First-principles data

Task: estimate the HSE06 result for interstitial C near the SiO2/4H-SiC interfaces on both polar faces (2.4 Å into the 4H-SiC from interface 2, the C face, (000-1), of 4H-SiC against SiO2, bonded to 2 C at charge +2, bonded to 2 C + 2 Si at charge -2) (remark: one site in one model; this method missed its lab check).
Answer: fixed-geometry 0 → -1 level above the valence-band edge of 4H-SiC 3.58 eV, structural relaxation energy after vertical charging, q = 0 to q = -1 0.75 eV, fixed-geometry -1 → 0 level above the valence-band edge of 4H-SiC 2.01 eV, structural relaxation energy after vertical charging, q = -1 to q = 0 0.81 eV and offset ΔQ of the potential energy minima in the configuration coordinate diagram, 0/-1 1.8 amu^½ Å